Relaxed structures from a DFT study of atomic I adsorbed on Si-terminated tetragonal MoSi2(112) precovered with 14.5 O per nm²

They can include metastable forms and reference structures, such as a clean host or a free molecule. Learned potentials proposed many of the starting structures, and made any amorphous part.

A slab (IMo24O18Si60), relaxed in rev-vdW-DF2 with the first 48 atoms held:
103
Lattice="12.8556 0 0 -3.222 9.6417 0 0 0 25" pbc="T T F"
Si 3.178 3.18 6
Si 9.606 3.18 6
Si -0.039 6.394 6
Si 6.389 6.394 6
Si 3.172 9.608 6
Si 9.6 9.608 6
Si 5.609 2.397 6.673
Si 12.036 2.397 6.673
Si 2.392 5.611 6.673
Si 8.82 5.611 6.673
Si -0.825 8.825 6.673
Si 5.603 8.825 6.673
Mo 1.581 1.583 7.321
Mo 8.009 1.583 7.321
Mo 4.793 4.797 7.321
Mo 11.22 4.797 7.321
Mo 1.576 8.011 7.321
Mo 8.004 8.011 7.321
Si 3.982 0.769 7.968
Si 10.41 0.769 7.968
Si 0.765 3.983 7.968
Si 7.193 3.983 7.968
Si 3.977 7.197 7.968
Si 10.404 7.197 7.968
Si 3.196 3.199 8.641
Si 9.624 3.199 8.641
Si -0.02 6.413 8.641
Si 6.407 6.413 8.641
Si 3.191 9.627 8.641
Si 9.619 9.627 8.641
Mo 5.597 2.385 9.289
Mo 12.024 2.385 9.289
Mo 2.38 5.599 9.289
Mo 8.808 5.599 9.289
Mo -0.836 8.813 9.289
Mo 5.591 8.813 9.289
Si 1.57 1.571 9.937
Si 7.997 1.571 9.937
Si 4.781 4.785 9.937
Si 11.209 4.785 9.937
Si 1.564 7.999 9.937
Si 7.992 7.999 9.937
Si 4 0.787 10.609
Si 10.428 0.787 10.609
Si 0.784 4.001 10.609
Si 7.212 4.001 10.609
Si 3.995 7.215 10.609
Si 10.423 7.215 10.609
Mo 9.62 3.215 11.197
Mo -0.02 6.428 11.204
Mo 6.411 6.401 11.206
Mo 3.179 9.611 11.209
Mo 9.608 9.636 11.179
Mo 3.198 3.187 11.296
Si -0.869 8.829 11.906
Si 5.611 2.257 12.028
Si 2.326 5.59 12
Si 5.636 8.752 12.011
Si 11.994 2.345 12.084
Si 8.84 5.652 12.091
Si 8.109 1.697 12.474
Si -1.565 4.916 12.504
Si 4.874 4.862 12.507
Si 1.729 7.982 12.496
Si 8.091 8.145 12.507
Si 1.615 1.597 12.576
Mo 0.728 3.984 13.131
Mo 7.227 3.971 13.122
Mo 3.891 0.658 13.248
Mo 10.401 0.809 13.219
Mo 3.988 7.127 13.181
Mo -2.385 7.315 13.157
Si 3.73 3.054 13.95
Si 4.38 9.107 14.395
O 2.522 3.993 14.678
Si 8.045 5.698 14.657
O 7.917 7.346 14.74
O -2.506 8.982 14.839
O 6.569 0.65 14.872
Si 6.527 2.329 14.901
O 10.342 2.672 14.861
O -1.029 6.975 14.884
O 0.161 9.437 14.943
Si -0.826 3.135 15.017
O 6.474 5.212 15.024
Si -0.036 5.555 14.992
Si 2.782 5.698 15.004
O 5.98 9.48 14.966
Si 12.2 0.364 15.11
Si 8.851 3.427 15.059
O 4.896 2.712 15.154
Si 5.187 6.325 15.315
Si -1.042 8.541 15.539
O 9.115 4.992 15.697
O 1.344 6.128 15.711
Si 6.991 8.373 15.733
O -0.178 1.8 15.778
O 7.746 2.629 16.038
O -0.824 4.484 16.01
O 3.976 5.605 16.176
O 5.974 7.337 16.443
O 8.162 9.252 16.41
I -1.086 8.521 17.935

A slab (Mo24O18Si60), relaxed in rev-vdW-DF2 with the first 48 atoms held:
102
Lattice="12.8556 0 0 -3.222 9.6417 0 0 0 25" pbc="T T F"
Si 3.178 3.18 6
Si 9.606 3.18 6
Si -0.039 6.394 6
Si 6.389 6.394 6
Si 3.172 9.608 6
Si 9.6 9.608 6
Si 5.609 2.397 6.673
Si 12.036 2.397 6.673
Si 2.392 5.611 6.673
Si 8.82 5.611 6.673
Si -0.825 8.825 6.673
Si 5.603 8.825 6.673
Mo 1.581 1.583 7.321
Mo 8.009 1.583 7.321
Mo 4.793 4.797 7.321
Mo 11.22 4.797 7.321
Mo 1.576 8.011 7.321
Mo 8.004 8.011 7.321
Si 3.982 0.769 7.968
Si 10.41 0.769 7.968
Si 0.765 3.983 7.968
Si 7.193 3.983 7.968
Si 3.977 7.197 7.968
Si 10.404 7.197 7.968
Si 3.196 3.199 8.641
Si 9.624 3.199 8.641
Si -0.02 6.413 8.641
Si 6.407 6.413 8.641
Si 3.191 9.627 8.641
Si 9.619 9.627 8.641
Mo 5.597 2.385 9.289
Mo 12.024 2.385 9.289
Mo 2.38 5.599 9.289
Mo 8.808 5.599 9.289
Mo -0.836 8.813 9.289
Mo 5.591 8.813 9.289
Si 1.57 1.571 9.937
Si 7.997 1.571 9.937
Si 4.781 4.785 9.937
Si 11.209 4.785 9.937
Si 1.564 7.999 9.937
Si 7.992 7.999 9.937
Si 4 0.787 10.609
Si 10.428 0.787 10.609
Si 0.784 4.001 10.609
Si 7.212 4.001 10.609
Si 3.995 7.215 10.609
Si 10.423 7.215 10.609
Mo 9.621 3.218 11.198
Mo -0.017 6.427 11.202
Mo 6.413 6.399 11.207
Mo 3.179 9.613 11.211
Mo 9.607 9.637 11.18
Mo 3.197 3.187 11.282
Si -0.871 8.836 11.886
Si 5.617 2.256 12.033
Si 2.337 5.594 11.992
Si 5.643 8.752 12.016
Si 11.996 2.354 12.084
Si 8.852 5.662 12.109
Si 8.107 1.7 12.475
Si -1.553 4.913 12.51
Si 4.871 4.864 12.514
Si 1.731 7.986 12.51
Si 8.098 8.144 12.542
Si 1.604 1.608 12.558
Mo 0.737 3.986 13.122
Mo 7.231 3.972 13.117
Mo 3.867 0.652 13.249
Mo 10.397 0.817 13.211
Mo 3.992 7.132 13.178
Mo -2.344 7.33 13.171
Si 3.789 3.059 13.971
Si 4.376 9.108 14.408
Si 8.051 5.713 14.635
O 2.542 3.981 14.663
O 7.867 7.362 14.68
O 10.352 2.675 14.849
O -1.027 6.96 14.842
O -2.504 8.956 14.751
O 0.126 9.386 14.825
O 6.583 0.66 14.893
Si 6.549 2.338 14.922
Si -0.813 3.123 15.008
O 6.486 5.214 15.017
Si -0.058 5.567 14.992
Si 2.784 5.688 15.001
O 5.978 9.491 14.964
Si 12.235 0.328 15.063
Si 8.87 3.444 15.052
O 4.933 2.744 15.197
Si 5.196 6.325 15.313
O -0.158 1.775 15.727
O 9.129 5.017 15.672
O 1.344 6.109 15.695
Si 6.989 8.384 15.723
Si -1.046 8.554 15.754
O 7.777 2.647 16.042
O -0.81 4.461 16.006
O 3.983 5.605 16.167
O 5.981 7.341 16.437
O 8.186 9.238 16.376
